formula & space group & case & method & net magnetic moment μ [Bohr magnetons per atom] \\
\hline
Cr₄ZrSe₈ & #164 & +0.75% biaxial strain parallel to (0001) & PBEsol & 0.8 \\
SrMnWO₆ & #149 & - & DSH & 0.3 \\